Computed values

* ClCsF6 (11-20) (No. 148), 11.8 Å film: HSEsol theoretical min. direct gap 4.391 eV
* ordered Sn0.375Ge0.625 (No. 115), neutral H interstitial defect, 32-atom cell: DFT-PBEsol DOS within ~0.4 eV of EF 0.134 states/eV per atom